{"compound": "SiH3N(CH3)2 adsorbed on Ru/Si-terminated CsCl-type RuSi(110) precovered with 6.2 CO per nm²", "system": "0.97 nm² cell", "method": "r²SCAN+rVV10//rev-vdW-DF2", "remark": "the same calculation in rev-vdW-DF2 missed its lab check on clean surfaces; the surface itself rearranges; an adsorbed state may be short-lived; it may split as it lands", "ΔΔE_ads vs. clean surface (positive = weaker binding) [eV]": 0.61}
{"compound": "CH₃ adsorbed on Ir(211) precovered with hexafluoroacetylacetonate at 1.6 per nm²", "system": "1.82 nm² cell, hfac: hexafluoroacetylacetonate", "method": "rev-vdW-DF2", "remark": "this method missed its lab check on clean surfaces; the clean surface's cell may differ in width", "ΔΔE_ads vs. clean surface (positive = weaker binding) [eV]": -0.04}
{"compound": "MoBr₄ on C₂H₅-precovered Mo(110) (3.6 C₂H₅/nm²)", "system": "1.12 nm² cell", "method": "optB88-vdW//rev-vdW-DF2", "remark": "the same calculation in rev-vdW-DF2 missed its lab check on clean surfaces; an adsorbed state may be short-lived; it may split as it lands", "ΔΔE_ads vs. clean surface (positive = weaker binding) [eV]": 1.37}
{"compound": "COOH on MeCp-covered Rh(211) (MeCp coverage 1.7 nm⁻²)", "system": "1.78 nm² cell", "method": "r²SCAN+rVV10//rev-vdW-DF2", "remark": "the same calculation in rev-vdW-DF2 missed its lab check on clean surfaces; the layer has a lower arrangement that the search missed; the slab's lower magnetic state isn't used; the clean surface's cell may differ in width", "ΔΔE_ads vs. clean surface (positive = weaker binding) [eV]": -0.12}
{"compound": "HCOO adsorbed on Ru(0001) precovered with 2.5 acac per nm²", "system": "1.59 nm² cell, acac: acetylacetonate", "method": "rev-vdW-DF2", "remark": "this method missed its lab check on clean surfaces; the clean surface's cell may differ in width", "ΔΔE_ads vs. clean surface (positive = weaker binding) [eV]": -0.05}
{"compound": "SiH₂Cl on Co/Si-terminated CoSi(100) with preadsorbed Cp (1.9 nm⁻²)", "system": "1.56 nm² cell", "method": "rev-vdW-DF2", "remark": "this method missed its lab check on clean surfaces; the clean surface's cell may differ in width", "ΔΔE_ads vs. clean surface (positive = weaker binding) [eV]": -0.02}
{"compound": "H₂O on Si-terminated NiSi₂(111) with 15.6 preadsorbed Si atoms per nm²", "system": "1.15 nm² cell", "method": "r²SCAN+rVV10//rev-vdW-DF2", "remark": "the same calculation in rev-vdW-DF2 missed its lab check on clean surfaces; it binds differently on the clean surface", "ΔΔE_ads vs. clean surface (positive = weaker binding) [eV]": 0.15}
{"compound": "MoCl₄ adsorbed on Si-terminated Mo₃Si(110) precovered with 14.8 H per nm²", "system": "1.35 nm² cell", "method": "optB88-vdW//rev-vdW-DF2", "remark": "the same calculation in rev-vdW-DF2 missed its lab check on clean surfaces; an adsorbed state may be short-lived; it may split as it lands", "ΔΔE_ads vs. clean surface (positive = weaker binding) [eV]": 0.27}
{"compound": "Al(C₂H₅)₃ adsorbate on Al/Sc-terminated Al₃Sc(111) with a preadsorbed Me-amd density of 2.5 nm⁻²", "system": "2.03 nm² cell, Me-amd: N,N'-dimethylacetamidinate", "method": "r²SCAN+rVV10//rev-vdW-DF2", "remark": "the same calculation in rev-vdW-DF2 missed its lab check on clean surfaces; the layer rearranges into a higher form than its reference, and a lower one may exist; the clean surface's cell may differ in width", "ΔΔE_ads vs. clean surface (positive = weaker binding) [eV]": 0.66}
{"compound": "AlI₃ adsorbate on Al/Ni-terminated NiAl(110) with a preadsorbed Me-amd density of 3.0 nm⁻²", "system": "1.64 nm² cell, Me-amd: N,N'-dimethylacetamidinate", "method": "optB88-vdW//rev-vdW-DF2", "remark": "the same calculation in rev-vdW-DF2 missed its lab check on clean surfaces; a pose with a barely broken bond is lower; an adsorbed state may be short-lived; it may split as it lands; the clean surface's cell may differ in width; it binds differently on the clean surface", "ΔΔE_ads vs. clean surface (positive = weaker binding) [eV]": 1.32}
{"compound": "SiH2Cl2 adsorbed on Si-terminated TaSi2(10-12) precovered with 15.7 F per nm²", "system": "1.53 nm² cell", "method": "optB88-vdW//rev-vdW-DF2", "remark": "the same calculation in rev-vdW-DF2 missed its lab check on clean surfaces; the surface itself rearranges; the layer rearranges into a lower form than its reference; it may split as it lands; an adsorbed state may be short-lived; the search may have missed a lower arrangement of the layer; may include a further rebuilding of the surface; it binds differently on the clean surface", "ΔΔE_ads vs. clean surface (positive = weaker binding) [eV]": 0.25}
{"compound": "SiHCl₂ adsorbed on the silicon-terminated (112) face of tetragonal MoSi₂ already covered with 8.1 chlorine atoms per square nanometer", "system": "1.24 nm² cell", "method": "r²SCAN+rVV10//rev-vdW-DF2", "remark": "the same calculation in rev-vdW-DF2 missed its lab check on clean surfaces; the surface itself rearranges; the layer rearranges into a lower form than its reference; an adsorbed state may be short-lived; the layer has a lower arrangement that the search missed; may include a further rebuilding of the surface", "ΔΔE_ads vs. clean surface (positive = weaker binding) [eV]": 1.82}
{"compound": "SiH₃Cl adsorbed on Si-terminated NbSi₂(101̄2) precovered with 9.1 Cl per nm²", "system": "1.53 nm² cell", "method": "RPBE//rev-vdW-DF2", "remark": "the same calculation in rev-vdW-DF2 missed its lab check on clean surfaces; the surface itself rearranges; the layer rearranges into a lower form than its reference; an adsorbed state may be short-lived; the layer has a lower arrangement that the search missed; the search may have missed a lower arrangement of the layer; may include a further rebuilding of the surface; it binds differently on the clean surface", "ΔΔE_ads vs. clean surface (positive = weaker binding) [eV]": 0.37}
{"compound": "SiH3Cl adsorbed on Ni/Si-terminated NiSi(111) precovered with 1.9 acac per nm²", "system": "1.54 nm² cell, acac: acetylacetonate", "method": "RPBE//rev-vdW-DF2", "remark": "the same calculation in rev-vdW-DF2 missed its lab check on clean surfaces; the clean surface's cell may differ in width", "ΔΔE_ads vs. clean surface (positive = weaker binding) [eV]": 0.05}
{"compound": "SiHCl3 adsorbed on Si-terminated CoSi2(111) precovered with 2.7 Me-amd per nm²", "system": "1.49 nm² cell, Me-amd: N,N'-dimethylacetamidinate", "method": "rev-vdW-DF2", "remark": "this method missed its lab check on clean surfaces; the layer has a lower arrangement that the search missed; the clean surface's cell may differ in width", "ΔΔE_ads vs. clean surface (positive = weaker binding) [eV]": -0.03}
{"compound": "SiH2Cl2 adsorbed on Ni-terminated δ-Ni2Si(100) (axes b < a < c) precovered with 5.7 CO per nm²", "system": "1.05 nm² cell", "method": "optB88-vdW//rev-vdW-DF2", "remark": "the same calculation in rev-vdW-DF2 missed its lab check on clean surfaces; the layer rearranges into a higher form than its reference, and a lower one may exist; an adsorbed state may be short-lived; it may split as it lands", "ΔΔE_ads vs. clean surface (positive = weaker binding) [eV]": 0.47}
{"compound": "Al(C₂H₅)₃(ads) on (Al,Ir)-terminated IrAl(110) with CH₂CHCH₂(ads) already present at 2.9 nm⁻²", "system": "1.02 nm² cell", "method": "rev-vdW-DF2", "remark": "this method missed its lab check on clean surfaces; an adsorbed state may be short-lived; it may split as it lands; a bond is so stretched that an adsorbate may be little more than its pieces", "ΔΔE_ads vs. clean surface (positive = weaker binding) [eV]": 1.06}